| Formula | Symmetry | Theory | Result |
|---|---|---|---|
| monoclinic CeTiO₃Cl | C2/m | r2SCAN+U | magnitude of the Cl quadrupole coupling constant 2.69 MHz; maximum chlorine nuclear quadrupole resonance (NQR) frequency 1.49 MHz |
| orthorhombic NaLiHgBr₄ | Imma | r2SCAN+rVV10 | magnitude of the Li quadrupole coupling constant 0.031 MHz; maximum lithium nuclear quadrupole resonance (NQR) frequency 0.017 MHz |
| monoclinic C₄H₈N₂NiO₆ | P2₁/c | r2SCAN+U+rVV10 | magnitude of the Ni quadrupole coupling constant 7.54 MHz; maximum nickel nuclear quadrupole resonance (NQR) frequency 3.94 MHz |
| orthorhombic C₈H₄IMnO₃ | P2₁2₁2₁ | r2SCAN+rVV10 | magnitude of the I quadrupole coupling constant 2003 MHz; maximum iodine nuclear quadrupole resonance (NQR) frequency 601 MHz |